Calculated properties

Within HSE06 on r²SCAN geometries, Ge substituting for Ga at the Ga-core 60° perfect dislocation in cubic GaAs (gallium arsenide) (F-43m) (Burgers vector 1/2⟨110⟩, line along ⟨110⟩, glide plane (111), core structure: glide set, with a 5/7 ring and a single period, one defect per 16.0 Å of line) (remark: not checked against measurements) is found to have a ground-state charge of the core-segregated defect with E$_{F}$ at the middle of the band gap of -1 e and a lowest-formation-energy charge state in the bulk crystal, E$_{F}$ at midgap of 1 e.
The C$_\text{Si}$-O$_\text{C}$ associate in 4H-silicon carbide (P6$_{3}$mc) (4H host, defect with charge +1 and Cs point-group symmetry) was studied in HSE06 at r²SCAN's lattice, where its average distance between the defect C atom and 3 neighboring C atoms equals 1.569 Å and its ⟨d(O–Si)⟩ over 3 Si neighbors of the defect O equals 1.834 Å.